Simulation summary

An O atom (in C2H7NOSb; bonded to H and Sb; accepting an H bond from O) of the adsorbed product of the step O-Sb(NMe2)2* + H2O → O-Sb(NMe2)(OH)* + HNMe2 (earlier: Sb(NMe2)3 binds at O-H and loses NMe2 as HNMe2) on α-cristobalite SiO2(101) with 4.9 single silanols per nm² (coverage 0.61 per nm²) was studied in r2SCAN ΔSCF on r2SCAN+rVV10 geometries (remark: not checked against measurements; the product may have lower forms), where its ΔBE_initial(O 1s) vs. O bonded to 2 H in H2O(g) equals 1.08 eV.

Within r2SCAN ΔSCF on r2SCAN+rVV10 geometries, an O atom (bonded to Mo, and to Si of the surface; O-Mo 1.83 Å, O-surface Si 1.74 Å) of intact adsorbed MoO2Cl2 on adsorbate-free Si(100) with buckled Si-Si dimers in a p(2×2) arrangement (θ = 0.85 nm⁻²) (remark: not checked against measurements; at best metastable, as a reacted form is lower) is found to have an O 1s BE shift, initial-state part (reference: O bonded to Mo in gas-phase MoO2Cl2) of 0.23 eV.

An O atom (bonded to 4 Hf at 2.14 to 2.31 Å; 2.3 Å from the defect's centre; 5.2 Å into the monoclinic HfO2 from the interface) at an O vacancy (charge +1; spin moment 1 μB; 5.9 Å into the monoclinic HfO2 from the interface) in a stack of m-HfO2(001) on a-SiO2 was studied in PBEsol ΔSCF on HSE06 geometries (remark: atoms' shifts narrowly missed their lab check; one small model of the interface), where its initial-state term of ΔEB(O 1s) relative to the same atom in the defect-free model equals 0.53 eV and its final-state relaxation contribution to the O 1s BE shift vs. the same atom with no defect equals -0.12 eV.

Within r2SCAN ΔSCF, Cl_O-Sr_Zr in monoclinic ZrO2 (charge +3, on the O site with 3 Zr at 2.05 to 2.16 Å, atom: O with 1 Cl at 1.71 Å, 2 Zr at 2.17 to 2.39 Å and 1 Sr at 2.36 Å, 1.7 Å from the defect) (remark: such values missed their lab check) is found to have an initial-state contribution to the O 1s core-level shift relative to the same site in the perfect crystal of 2.71 eV.

An O atom (bonded to C, and to Hf of the surface; one of 3 alike) of intact adsorbed dicobalt hexacarbonyl tert-butylacetylene on hydroxylated monoclinic HfO2(-111) surface (2.3 terminal OH/nm², 2.3 bridging OH/nm²) (θ = 0.76 nm⁻²) was studied in r2SCAN ΔSCF on r2SCAN+rVV10 geometries (remark: its lab check passed, but had no case like this), where its O 1s XPS shift due to initial-state effects, measured from the substrate's own peak equals 3.52 eV.

Within r2SCAN ΔSCF on r2SCAN+rVV10 geometries, an O atom (bonded to H and O, and to Ti of the surface; donating an H bond to O) of intact adsorbed H2O2 on bare anatase TiO2(101) (coverage 0.86 per nm²) is found to have an O 1s XPS shift due to initial-state effects, measured from the substrate's own peak of 2.29 eV.

A Cr_La center in hexagonal La2O3 (space group P-3m1) (charge +3, atom: O with 1 Cr at 1.65 Å and 3 La at 2.76 to 3.23 Å, 1.6 Å from the defect) was studied in r2SCAN ΔSCF (remark: such values missed their lab check), where its initial-state contribution to the O 1s core-level shift relative to the same site in the perfect crystal equals 3.16 eV.